Relaxed structures from a DFT study of these cases:
- MoCl5 adsorbed on bare CoSi2(111), ending in a Si-Co-Si trilayer
- the reaction MoCl5 → MoCl4* + Cl* on bare CoSi2(111), ending in a Si-Co-Si trilayer

They can include metastable forms and reference structures, such as a clean host or a free molecule. Learned potentials proposed many of the starting structures, and made any amorphous part.

A slab (Cl5Co27MoSi54), relaxed in r2SCAN+rVV10 with the first 27 atoms held:
87
Lattice="11.2586 0 0 -5.6293 9.7502 0 0 0 27.5" pbc="T T F"
Si 0 0 6
Si 3.753 0 6
Si 7.506 0 6
Si -1.876 3.25 6
Si 1.876 3.25 6
Si 5.629 3.25 6
Si -3.753 6.5 6
Si 0 6.5 6
Si 3.753 6.5 6
Co 0 2.167 6.766
Co 3.753 2.167 6.766
Co 7.506 2.167 6.766
Co -1.876 5.417 6.766
Co 1.876 5.417 6.766
Co 5.629 5.417 6.766
Co -3.753 8.667 6.766
Co 0 8.667 6.766
Co 3.753 8.667 6.766
Si 1.876 1.083 7.532
Si 5.629 1.083 7.532
Si 9.382 1.083 7.532
Si 0 4.333 7.532
Si 3.753 4.333 7.532
Si 7.506 4.333 7.532
Si -1.876 7.584 7.532
Si 1.876 7.584 7.532
Si 5.629 7.584 7.532
Si 3.783 2.149 9.028
Si 7.503 2.173 9.021
Si -1.899 5.43 9.038
Si 5.65 5.408 9.032
Si -3.735 8.654 9.031
Si -0.007 8.667 9.021
Si -0.034 2.173 9.051
Si 1.853 5.443 9.051
Si 3.736 8.677 9.05
Co 1.892 1.078 9.8
Co 3.765 4.322 9.801
Co 5.634 7.581 9.808
Co 5.654 1.069 9.875
Co 9.348 1.093 9.903
Co 7.507 4.317 9.863
Co -0.032 4.352 9.877
Co -1.861 7.59 9.862
Co 1.851 7.609 9.903
Si 0.005 -0.001 10.544
Si 1.887 3.243 10.462
Si 3.757 6.496 10.542
Si 3.748 0.003 10.63
Si 5.624 3.252 10.63
Si -3.742 6.494 10.628
Si 9.363 3.256 10.684
Si -0.015 6.513 10.684
Si 1.885 9.745 10.717
Si 1.887 1.058 12.069
Si 5.648 1.072 12.081
Si 3.781 4.337 12.069
Si 7.43 4.324 12.14
Si 5.667 7.563 12.075
Si -1.906 7.654 12.139
Si 9.327 1.07 12.192
Si -0.078 4.378 12.156
Si 1.86 7.639 12.192
Co 1.81 3.289 12.713
Co 0.001 0.004 12.811
Co 3.75 6.498 12.809
Co 7.488 6.51 12.941
Co 3.737 0.057 12.981
Co 5.572 3.235 12.982
Co 9.355 3.267 13.033
Co -0.028 6.515 13.034
Co 7.479 0.015 13.206
Si 0.046 2.132 13.399
Si 1.93 5.395 13.397
Si -1.962 5.466 13.442
Si 5.593 5.439 13.55
Si 3.873 8.598 13.48
Si 3.493 2.315 13.648
Si -3.79 8.687 13.551
Si 7.457 2.235 13.726
Si -0.084 8.676 13.726
Mo 5.41 1.211 14.611
Cl 8.767 2.966 15.331
Cl -0.063 7.178 15.334
Cl 2.956 9.126 15.298
Cl 3.399 2.369 15.837
Cl 6.115 0.813 16.775

A slab (Cl5Co27MoSi54), relaxed in r2SCAN+rVV10 with the first 27 atoms held:
87
Lattice="11.2586 0 0 -5.6293 9.7502 0 0 0 27.5" pbc="T T F"
Si 0 0 6
Si 3.753 0 6
Si 7.506 0 6
Si -1.876 3.25 6
Si 1.876 3.25 6
Si 5.629 3.25 6
Si -3.753 6.5 6
Si 0 6.5 6
Si 3.753 6.5 6
Co 0 2.167 6.766
Co 3.753 2.167 6.766
Co 7.506 2.167 6.766
Co -1.876 5.417 6.766
Co 1.876 5.417 6.766
Co 5.629 5.417 6.766
Co -3.753 8.667 6.766
Co 0 8.667 6.766
Co 3.753 8.667 6.766
Si 1.876 1.083 7.532
Si 5.629 1.083 7.532
Si 9.382 1.083 7.532
Si 0 4.333 7.532
Si 3.753 4.333 7.532
Si 7.506 4.333 7.532
Si -1.876 7.584 7.532
Si 1.876 7.584 7.532
Si 5.629 7.584 7.532
Si 0.002 2.165 9.029
Si 3.732 2.17 9.043
Si 7.525 2.155 9.039
Si -1.867 5.402 9.044
Si 1.87 5.422 9.038
Si 5.604 5.427 9.042
Si -3.763 8.681 9.032
Si 0.017 8.675 9.042
Si 3.753 8.677 9.024
Co 5.644 1.093 9.827
Co 3.734 4.34 9.834
Co 7.502 4.32 9.843
Co -1.873 7.587 9.825
Co 1.894 7.597 9.838
Co 1.853 1.077 9.881
Co 9.405 1.075 9.878
Co -0.002 4.321 9.859
Co 5.616 7.609 9.874
Si -3.751 6.501 10.447
Si 3.76 0.011 10.541
Si 1.877 3.249 10.628
Si -1.873 3.259 10.631
Si 5.614 3.252 10.559
Si 0.018 6.496 10.557
Si 3.748 6.5 10.618
Si 1.867 9.746 10.631
Si -5.608 9.742 10.693
Si 9.427 1.021 12.06
Si 5.646 1.079 12.108
Si 3.717 4.346 12.112
Si 7.529 4.295 12.149
Si -1.808 7.565 12.115
Si 1.881 7.623 12.122
Si 1.842 1.075 12.172
Si -0.03 4.31 12.164
Si 5.593 7.635 12.163
Co 7.502 6.496 12.668
Co 3.767 0.004 12.802
Co 5.602 3.266 12.842
Co 0.037 6.486 12.827
Co 1.861 3.241 12.933
Co 3.746 6.522 12.925
Co 7.514 0.028 12.951
Co 9.364 3.2 12.954
Co 11.223 0.004 13.162
Si 5.613 5.423 13.44
Si -3.676 8.613 13.363
Si 3.748 2.178 13.497
Si -1.891 5.433 13.476
Si 1.899 5.406 13.543
Si 0.001 8.666 13.474
Si 7.294 2.254 13.745
Si 0.111 2.312 13.844
Si 3.638 8.517 13.824
Mo 9.302 1.158 14.47
Cl -4.478 8.998 15.27
Cl -2.043 5.576 15.548
Cl 7.402 2.207 15.947
Cl -0.206 2.284 16.05
Cl 3.489 8.76 16.019

A slab (Cl5Co27MoSi54, net moment 2.6 μB), relaxed in r2SCAN+rVV10 with the first 27 atoms held:
87
Lattice="11.2586 0 0 -5.6293 9.7502 0 0 0 27.5" pbc="T T F"
Si 0 0 6
Si 3.753 0 6
Si 7.506 0 6
Si -1.876 3.25 6
Si 1.876 3.25 6
Si 5.629 3.25 6
Si -3.753 6.5 6
Si 0 6.5 6
Si 3.753 6.5 6
Co 0 2.167 6.766
Co 3.753 2.167 6.766
Co 7.506 2.167 6.766
Co -1.876 5.417 6.766
Co 1.876 5.417 6.766
Co 5.629 5.417 6.766
Co -3.753 8.667 6.766
Co 0 8.667 6.766
Co 3.753 8.667 6.766
Si 1.876 1.083 7.532
Si 5.629 1.083 7.532
Si 9.382 1.083 7.532
Si 0 4.333 7.532
Si 3.753 4.333 7.532
Si 7.506 4.333 7.532
Si -1.876 7.584 7.532
Si 1.876 7.584 7.532
Si 5.629 7.584 7.532
Si 3.764 2.164 9.049
Si 7.523 2.177 9.029
Si -1.871 5.423 9.025
Si 1.856 5.443 9.047
Si 5.637 5.422 9.029
Si 0.008 8.663 9.035
Si 3.731 8.666 9.045
Si -0.028 2.178 9.053
Si -3.748 8.649 9.055
Co 1.87 1.081 9.835
Co 5.663 1.08 9.833
Co 3.75 4.346 9.824
Co 7.525 4.34 9.808
Co -1.856 7.569 9.846
Co 5.621 7.578 9.835
Co 9.363 1.078 9.866
Co -0.017 4.353 9.858
Co 1.858 7.592 9.908
Si 1.874 3.262 10.541
Si 5.639 3.261 10.523
Si 3.758 0 10.555
Si 9.374 3.249 10.641
Si -3.753 6.505 10.586
Si 3.751 6.506 10.636
Si 5.624 9.74 10.59
Si -0.004 6.491 10.691
Si 1.887 9.748 10.689
Si 5.667 1.148 12.096
Si -0.033 4.351 12.146
Si 3.748 4.354 12.116
Si 7.508 4.381 12.066
Si -1.897 7.576 12.123
Si 5.618 7.571 12.126
Si 1.887 1.066 12.159
Si 9.366 1.076 12.156
Si 1.88 7.588 12.191
Co 3.786 0.038 12.847
Co 1.859 3.24 12.808
Co 5.628 3.296 12.791
Co -3.751 6.538 12.884
Co -5.619 9.747 12.881
Co 9.361 3.24 12.954
Co 3.732 6.503 12.959
Co 7.494 0.014 13.074
Co -0.033 6.471 13.077
Si -0.057 8.693 13.358
Si -0.007 2.163 13.522
Si 3.759 2.203 13.534
Si 7.455 2.297 13.532
Si 1.913 5.344 13.529
Si 5.644 5.431 13.548
Si -1.991 5.358 13.563
Si -3.733 8.697 13.604
Si 3.825 8.65 13.557
Cl 7.018 0.713 15.352
Cl -0.122 7.343 15.353
Mo -1.071 9.684 15.564
Cl 3.764 2.249 15.762
Cl -3.367 8.811 15.818
Cl -0.72 9.529 17.869

A slab (Cl5Co27MoSi54, net moment 1.1 μB), relaxed in r2SCAN+rVV10 with the first 27 atoms held:
87
Lattice="11.2586 0 0 -5.6293 9.7502 0 0 0 27.5" pbc="T T F"
Si 0 0 6
Si 3.753 0 6
Si 7.506 0 6
Si -1.876 3.25 6
Si 1.876 3.25 6
Si 5.629 3.25 6
Si -3.753 6.5 6
Si 0 6.5 6
Si 3.753 6.5 6
Co 0 2.167 6.766
Co 3.753 2.167 6.766
Co 7.506 2.167 6.766
Co -1.876 5.417 6.766
Co 1.876 5.417 6.766
Co 5.629 5.417 6.766
Co -3.753 8.667 6.766
Co 0 8.667 6.766
Co 3.753 8.667 6.766
Si 1.876 1.083 7.532
Si 5.629 1.083 7.532
Si 9.382 1.083 7.532
Si 0 4.333 7.532
Si 3.753 4.333 7.532
Si 7.506 4.333 7.532
Si -1.876 7.584 7.532
Si 1.876 7.584 7.532
Si 5.629 7.584 7.532
Si 0.002 2.181 9.048
Si 3.758 2.156 9.031
Si 7.504 2.156 9.031
Si -1.872 5.42 9.038
Si 1.878 5.421 9.038
Si 5.632 5.394 9.04
Si -3.719 8.669 9.048
Si 0.003 8.683 9.028
Si 3.723 8.669 9.049
Co 1.883 1.085 9.843
Co 5.632 1.085 9.835
Co 9.381 1.086 9.842
Co 3.75 4.319 9.841
Co 7.517 4.318 9.841
Co 5.633 7.582 9.804
Co 0.004 4.361 9.852
Co -1.835 7.577 9.886
Co 1.842 7.577 9.886
Si -3.746 6.493 10.516
Si 3.753 6.494 10.519
Si 0.003 0.01 10.558
Si 3.766 0.008 10.627
Si 7.5 0.008 10.627
Si -1.871 3.241 10.594
Si 1.88 3.241 10.593
Si 5.633 3.239 10.618
Si 0.004 6.498 10.719
Si 1.896 1.076 12.139
Si 5.634 1.124 12.105
Si 9.372 1.076 12.137
Si 0.005 4.349 12.087
Si 3.754 4.293 12.122
Si 7.515 4.292 12.122
Si 5.633 7.574 12.082
Si -1.816 7.59 12.185
Si 1.825 7.59 12.184
Co -3.751 6.519 12.772
Co 3.758 6.519 12.775
Co 5.632 9.71 12.837
Co 7.494 -0.001 12.927
Co -1.79 3.255 12.9
Co 1.798 3.255 12.899
Co 5.633 3.268 12.933
Co -1.857 9.749 12.927
Co 0.004 6.385 13.222
Si -2.02 5.38 13.53
Si 2.027 5.379 13.531
Si 5.631 5.438 13.46
Si -3.75 8.664 13.493
Si 3.755 8.663 13.491
Si 0.004 2.068 13.565
Si 3.768 2.151 13.559
Si 7.495 2.151 13.56
Si 0.004 8.785 13.617
Mo 0.002 4.515 15.175
Cl 0.005 7.179 15.376
Cl 2.432 4.95 15.647
Cl -2.429 4.956 15.646
Cl 0.006 2.075 15.762
Cl 0.002 4.671 17.52

A slab (Cl5Co27MoSi54, net moment 1.6 μB), relaxed in r2SCAN+rVV10 with the first 27 atoms held:
87
Lattice="11.2586 0 0 -5.6293 9.7502 0 0 0 27.5" pbc="T T F"
Si 0 0 6
Si 3.753 0 6
Si 7.506 0 6
Si -1.876 3.25 6
Si 1.876 3.25 6
Si 5.629 3.25 6
Si -3.753 6.5 6
Si 0 6.5 6
Si 3.753 6.5 6
Co 0 2.167 6.766
Co 3.753 2.167 6.766
Co 7.506 2.167 6.766
Co -1.876 5.417 6.766
Co 1.876 5.417 6.766
Co 5.629 5.417 6.766
Co -3.753 8.667 6.766
Co 0 8.667 6.766
Co 3.753 8.667 6.766
Si 1.876 1.083 7.532
Si 5.629 1.083 7.532
Si 9.382 1.083 7.532
Si 0 4.333 7.532
Si 3.753 4.333 7.532
Si 7.506 4.333 7.532
Si -1.876 7.584 7.532
Si 1.876 7.584 7.532
Si 5.629 7.584 7.532
Si 7.469 2.144 9.009
Si 3.751 2.174 9.049
Si -1.826 5.434 9.04
Si 5.596 5.398 9.002
Si 3.708 8.642 9.019
Si -3.701 8.698 9.046
Si 0.055 2.211 9.061
Si 1.884 5.407 9.051
Si -0.008 8.657 9.058
Co 5.625 1.081 9.845
Co 9.373 1.08 9.758
Co 3.768 4.337 9.844
Co 7.505 4.32 9.752
Co 5.622 7.588 9.756
Co 1.868 7.564 9.879
Co 1.889 1.087 9.989
Co -1.867 7.566 10.031
Co 0.009 4.364 10.056
Si 7.443 6.459 10.329
Si 9.333 3.224 10.388
Si 5.586 9.723 10.386
Si 7.52 0.005 10.531
Si 5.663 3.269 10.603
Si 3.788 6.514 10.617
Si 3.828 0.035 10.697
Si 1.958 3.295 10.712
Si 0.081 6.558 10.768
Si 9.59 1.223 12.025
Si 7.643 4.415 12.014
Si 5.75 7.681 12.029
Si 5.795 1.199 12.129
Si 3.959 4.414 12.113
Si 2.032 7.66 12.185
Si 2.211 1.244 12.279
Si 0.319 4.574 12.345
Si -1.587 7.718 12.315
Co -3.545 6.649 12.499
Co 0.247 0.165 12.602
Co -1.598 3.426 12.594
Co 7.775 0.146 12.776
Co 5.86 3.364 12.916
Co 3.959 6.628 12.922
Co 2.114 3.384 13.041
Co 3.999 0.065 13.051
Co 0.183 6.702 13.338
Si 0.182 2.28 13.395
Si 7.785 2.333 13.401
Si -1.818 5.499 13.438
Si 5.868 5.561 13.427
Si -3.627 8.755 13.407
Si 4.024 8.824 13.409
Si 4.015 2.323 13.67
Si 2.246 5.5 13.698
Si 0.353 9.009 13.684
Mo -1.186 7.81 15.354
Cl -2.371 5.556 15.534
Cl 0.8 6.292 15.538
Cl -3.537 8.739 15.593
Cl 0.441 9.605 15.846
Cl -1.321 7.699 17.685

A slab (Cl5Co27MoSi54, net moment 2.5 μB), relaxed in r2SCAN+rVV10 with the first 27 atoms held:
87
Lattice="11.2586 0 0 -5.6293 9.7502 0 0 0 27.5" pbc="T T F"
Si 0 0 6
Si 3.753 0 6
Si 7.506 0 6
Si -1.876 3.25 6
Si 1.876 3.25 6
Si 5.629 3.25 6
Si -3.753 6.5 6
Si 0 6.5 6
Si 3.753 6.5 6
Co 0 2.167 6.766
Co 3.753 2.167 6.766
Co 7.506 2.167 6.766
Co -1.876 5.417 6.766
Co 1.876 5.417 6.766
Co 5.629 5.417 6.766
Co -3.753 8.667 6.766
Co 0 8.667 6.766
Co 3.753 8.667 6.766
Si 1.876 1.083 7.532
Si 5.629 1.083 7.532
Si 9.382 1.083 7.532
Si 0 4.333 7.532
Si 3.753 4.333 7.532
Si 7.506 4.333 7.532
Si -1.876 7.584 7.532
Si 1.876 7.584 7.532
Si 5.629 7.584 7.532
Si 0.01 2.135 9.032
Si 3.757 2.155 9.034
Si 7.497 2.178 9.047
Si -1.887 5.427 9.035
Si 1.894 5.421 9.04
Si 5.642 5.431 9.038
Si -3.75 8.658 9.029
Si -0.015 8.671 9.06
Si 3.787 8.654 9.051
Co 1.882 1.061 9.832
Co 9.386 1.07 9.841
Co 0.01 4.321 9.793
Co 3.77 4.329 9.835
Co 1.888 7.589 9.837
Co 5.627 1.091 9.854
Co 7.499 4.359 9.887
Co -1.897 7.576 9.864
Co 5.668 7.581 9.875
Si -1.866 3.247 10.476
Si 1.883 3.239 10.496
Si 0.008 6.497 10.545
Si 0.009 0.002 10.64
Si 5.632 3.247 10.641
Si 3.771 6.496 10.56
Si -1.868 9.74 10.613
Si 1.87 9.747 10.592
Si -3.749 6.51 10.711
Si 9.377 1.046 12.138
Si 1.902 1.054 12.113
Si 5.62 1.093 12.147
Si 0.043 4.261 12.061
Si 3.786 4.34 12.127
Si 7.46 4.371 12.172
Si -1.86 7.568 12.157
Si 1.872 7.571 12.158
Si 5.689 7.604 12.174
Co 9.349 3.233 12.708
Co 1.918 3.228 12.751
Co 0.03 6.43 12.829
Co 3.775 6.528 12.821
Co -1.851 9.711 12.913
Co 1.854 9.725 12.891
Co 0.001 0.043 12.956
Co 5.629 3.265 12.968
Co -3.732 6.526 13.133
Si -1.791 5.344 13.38
Si 3.744 2.141 13.535
Si 7.497 2.136 13.49
Si 0.015 2.232 13.53
Si 1.909 5.391 13.511
Si 3.755 8.682 13.537
Si 5.559 5.423 13.562
Si 0.014 8.598 13.594
Si -3.771 8.781 13.598
Cl -2.882 6.021 15.379
Mo -0.348 5.687 15.529
Cl -0.347 3.103 15.593
Cl 2.092 5.436 15.724
Cl -0.118 8.157 15.774
Cl -0.624 5.565 17.847
